Calculated properties

KYSe2 in R3m
functional: PET-OMAD-S (machine-learned potential)
cell volume per atom: 28.3 A^3/atom

MgY2Rh2 in Immm, at p = 3 GPa
functional: DFT-PBEsol
calculated Eg: 0.00 eV